Simulation summary

| Formula | Symmetry | Case | Theory | Remark | Result |
|---|---|---|---|---|---|
| Rh(111) (clean surface) | - | ordered monolayer of the thiol C10H5F17S (R-SH → RS* + ½ H2, R = 1H,1H,2H,2H-perfluorodecyl), 2.68 molecules per nm², 1 per cell | optB88-vdW on rev-vdW-DF2 geometries | this kind of calculation missed its lab check; such changes were mostly too negative; noisy by about 0.05 eV | work function difference (coated minus uncoated) -0.19 eV |
| Nb₄N₃ | I4/mmm, No. 139 | migration of the indium interstitial | PBEsol on r²SCAN geometries | not checked against measurements | migration barrier within the (001) plane 3.04 eV; upper-bound activation energy for migration in three dimensions 4.03 eV; solution energy at the highest saddle point, relative to bulk In 10.39 eV |
| Ag(111) (clean surface) | - | ordered monolayer of the sulfonic acid C4H10O3S (R-SO3H → RSO3* + ½ H2, R = butyl), 3.97 molecules per nm², 2 per cell | BEEF-vdW on rev-vdW-DF2 geometries | this kind of calculation missed its lab check; such changes were mostly too negative | work function difference (coated minus uncoated) 0.21 eV |
| Zn segregated at the Σ5 (210)[001] symmetric tilt grain boundary in bcc W | - | substituting for W 0.3 Å from the boundary plane, one solute atom per 0.90 nm² | r2SCAN | this method missed its lab check | E_seg vs. substitutional solute in bulk W (E_seg < 0: segregation favored) -1.27 eV |
| CuAu-I ordered InGaAs2 | P-4m2 | C on As's site next to interstitial H, In and Ga in alternate (001) planes (the real alloy is mostly random), charge 0, Cs symmetry, local vibrational mode: the highest of 6, mainly a stretch of C-H | r2SCAN | the structure may be metastable in r2SCAN | harmonic frequency shift on replacing the defect's hydrogen with deuterium -760.6 cm^-1; harmonic frequency ratio r = ω(H)/ω(D) for deuterium substitution of the defect's hydrogen 1.363; change in harmonic wavenumber when the defect's carbon-12 atom is replaced by carbon-13 -8.2 cm^-1 |
| amorphous Ga-Zn oxide (Ga:Zn = 1:5) | - | O atom (bonded to 4 Zn; 3.17 Å from the defect) at an O vacancy (charge 0; the missing O was bonded to 1 Ga and 3 Zn; nearest metals Zn at 1.4 Å, Zn at 1.8 Å, Zn at 1.9 Å, Ga at 3.0 Å and Zn at 3.4 Å) | HSE06 on r²SCAN geometries | such values missed their lab check; a learned potential made the glass; includes a lasting rearrangement of the glass | ¹⁷O C_Q -1.53 MHz |
| 2H-MoSe₂ | - | Te_Se center, with the pure elements as reservoirs | HSE06 | not checked against measurements | defect formation enthalpy with the Fermi energy at midgap 0.73 eV; favored charge state for the Fermi level at the gap center 0.00 e; defect formation energy at the valence band maximum (q = 0) 0.73 eV |
| Si₃H₈* → SiH₃SiH₂* + SiH₃* on Si-terminated NiSi₂(111) with 7.8 CO nm⁻² preadsorbed | - | 1.15 nm² cell | harmonic transition-state theory on optB88-vdW//rev-vdW-DF2 | the same calculation in rev-vdW-DF2 missed its lab check on clean surfaces' barriers; the layer has a lower arrangement that the search missed; counts from the reactant's rearranged layer; the top may be too high, as its layer is in a higher form than the reactant's; the layer is metastable; only an estimate, as no saddle converged | log10(sr) at 300 °C, with sr the reactive sticking coefficient without blocking by the layer -13.0 |
| w-AlN | - | (Mg_Al + Hᵢ) complex, net spin 1 μB at charge -1 and 0 μB at charge -2 | HISS + one-dimensional multiphonon theory with HSE06 coupling | one charge is never the lowest (negative U); the pair isn't bound at some charges; from an extrapolated curve; other routes probably dominate; depends on where the coupling is taken; such values missed their lab check badly, and real capture can be far faster | hole-capture cross section of the -2 charge state at 300 K, direct multiphonon process 5.3e-22 cm² |
| gaseous InOF | - | name: fluorooxoindium | G0W0@ωB97X-D3(BJ)//ωB97X-D3(BJ) | - | binding energy of the occupied level numbered 1 from the HOMO, degenerate sets counted once 10.2 eV |
| α-Al₂O₃ | - | Co_Al center, charge -1, spin 3/2, about C3 symmetry, nucleus: O with 3 Al at 1.81 to 1.92 Å and 1 Co at 1.97 Å, 1.97 Å from the atom with the most spin, mean of 3 alike | HSE06 | - | isotropic ¹⁷O HFCC -13.3 MHz; A_dip(¹⁷O) (A∥ = A_iso + 2A_dip) -2.93 MHz; ¹⁷O nuclear quadrupole coupling e²Qq/h 2.07 MHz; asymmetry parameter η 0.61; local spin population from Voronoi analysis 0.047 electrons; integrated s spin density inside the atomic PAW sphere 0.005 electrons |
| Sn at an W site in a-W₂C | - | mean over sites | PBEsol on r²SCAN geometries | not checked against measurements; a learned potential made the glass; only 1 site gave a value; sites were chosen for an easy hop of the host's atom | vacancy binding energy, Eb, with a neighbouring W vacancy (positive if attractive) -0.51 eV |
| H-Ge(111) surface with each top Ge atom singly terminated | - | etch step (*Ge)GeH3 → *GeH + GeH2(g) (GeH2 leaving; once the site has reacted with 2 H2), 1.25 nm² cell | r²SCAN+rVV10 | the saddle covers only part of the step | ΔE_ZPE‡ -0.07 eV |
| gaseous OsO | - | name: osmium monoxide | G0W0@ωB97X-D3(BJ)//ωB97X-D3(BJ) | not checked against measurements; a ground state's spin is unsure; spin-contaminated; lacks the spin-orbit correction | binding energy of the occupied level numbered 1 from the HOMO, degenerate sets counted once 8.8 eV; binding energy of the occupied level numbered 2 from the HOMO, degenerate sets counted once 9.2 eV; binding energy of the occupied level numbered 3 from the HOMO, degenerate sets counted once 14.6 eV; binding energy of the occupied level numbered 4 from the HOMO, degenerate sets counted once 15.3 eV; binding energy of the occupied level numbered 5 from the HOMO, degenerate sets counted once 29.9 eV |
| O vacancy with 2 of its neighboring O swapped for 2 N, near the a-HfO₂/a-SiO₂ interface | - | 1.2 Å into the amorphous HfO2 from interface 1 | TASK | one site in one model; the same calculation in HSE06 missed its lab check | ε(-1/-2) − E_VBM, a-HfO₂ 3.80 eV |
| O at a subsurface interstitial site of Ru(0001) | - | the most weakly bound atom of an adsorbed layer of 15.7 O atoms/nm² (9 per cell), with the others left on the surface, most stable site up to 2.15 Å deep | BEEF-vdW on rescaled rev-vdW-DF2 geometries | the same calculation in rev-vdW-DF2 missed its lab check on pure metals | energy relative to the O adatom 2.32 eV |